DFT results

We ran HSE06 on r2SCAN geometries on a Zn atom (bonded to 4 O at 1.93 to 2.00 Å) in a-InGaZnO₄ (cooling rate 270 K/ps) (defect-free, quenched sample 4) (remark: such values missed their lab check; a learned potential made the glass) and found that its ⁶⁷Zn quadrupolar coupling constant C_Q is 32.3 MHz. We ran DFT (r2SCAN) on a Zn atom (bonded to 4 O at 1.92 to 2.09 Å) in amorphous oxide with a metal composition of In:Ga:Zn = 3:1:2 (defect-free, quenched sample 5) (remark: such values missed their lab check; a learned potential made the glass) and found that its ⁶⁷Zn quadrupolar coupling constant C_Q is -22.1 MHz and its quadrupolar asymmetry parameter ηQ is 0.34. We ran LAK on r2SCAN geometries on a Zn atom (bonded to 4 O; 3.63 Å from the defect) at an O vacancy (charge +2; the missing O was bonded to 2 In and 2 Zn; nearest metals In at 1.6 Å, Zn at 2.8 Å, In at 2.8 Å, Zn at 3.2 Å and Zn at 3.2 Å) in amorphous In-Zn-O with In:Zn = 1:3 (remark: such values missed their lab check; a learned potential made the glass; includes a lasting rearrangement of the glass) and found that its ⁶⁷Zn quadrupolar coupling constant C_Q is 37.8 MHz. When a Zn atom (bonded to 4 O; 3.69 Å from the defect) at an O vacancy (charge 0; the missing O was bonded to 1 Ga and 2 Zn; nearest metals Ga at 1.5 Å, Zn at 1.6 Å, Zn at 2.6 Å, Ga at 2.9 Å and Zn at 3.7 Å) in amorphous oxide with a metal composition of In:Ga:Zn = 1:3:6 is calculated with DFT (r2SCAN) (remark: such values missed their lab check; a learned potential made the glass; includes a lasting rearrangement of the glass), the ⁶⁷Zn quadrupolar coupling constant C_Q is 27.4 MHz and the quadrupolar asymmetry parameter ηQ is 0.17.